DFT results

* MnSO₄ in I4₁/amd: r2SCAN+U computed min. direct gap 5.65 eV
* Na₂TiO₃ in C2/m: HSE06 hybrid DFT computed min. direct gap 5.02 eV, D_calc 3.60 g/cm^3, E_hull (compound itself excluded from the hull) 32 meV atom⁻¹; vs measured: Na2TiO3 (phase not stated): density 3.19 g/cm³
* SiO(SO4) in C2/c: HSE06 hybrid DFT computed min. direct gap 7.56 eV, D_calc 3.28 g/cm^3, E_hull (compound itself excluded from the hull) 85 meV atom⁻¹
* La₂SnSe₃ in P-4m2: HSEsol computed min. direct gap 0.48 eV, D_calc 6.69 g/cm^3, E_hull (compound itself excluded from the hull) 102 meV atom⁻¹
* stannite Cu₂ZnSiS₄ in I-42m: HSEsol computed min. direct gap 2.57 eV, D_calc 4.10 g/cm^3, E_hull (compound itself excluded from the hull) 7 meV atom⁻¹; vs measured: Cu2ZnSiS4 (orthorhombic wurtz-stannite, Pmn21): density 3.97 g/cm³ (calculated from X-ray cell); Cu2ZnSiS4 (wurtz-stannite, Pmn21): smallest direct gap 3.32 eV (300 K)
* Lu₂HgF₈ in Cmcm: HSE06 hybrid DFT computed min. direct gap 4.44 eV, computed band gap with SOC 3.99 eV, D_calc 6.32 g/cm^3, E_hull (compound itself excluded from the hull) 41 meV atom⁻¹
* PbSnSe2 in Pmn21: r2SCANh computed min. direct gap 1.69 eV, D_calc 6.90 g/cm^3
* KLa₄BiSe₈ in I-4: HSE06 hybrid DFT computed min. direct gap 2.31 eV